Simulation summary

Ti2GaC (R3m), +2% uniaxial strain along [1-100] by DFT-HSE06 → electronic density of states near the Fermi level (within about 0.2 eV) 0.219 states/eV per atom, mean Fermi speed 6.080 10⁵ m/s, strain energy Es 5.138 meV per atom, uniaxial stress (+ tensile, − compressive) 6.035 GPa
CuHf₆Te₂ (P6̄2m, hexagonal) by SG4 → electronic density of states near the Fermi level (within about 0.2 eV) 0.471 states/eV per atom
In₃Pd₂ (P3̄m1, trigonal), +2.4% biaxial strain parallel to (0001) by WC+SOC → electronic density of states near the Fermi level (within about 0.2 eV) 0.322 states/eV per atom
La2Pd4Al3Si (P-4m2), +1.6% biaxial strain in the (100) plane by optB86b-vdW (remark: doubtful) → electronic density of states near the Fermi level (within about 0.2 eV) 0.633 states/eV per atom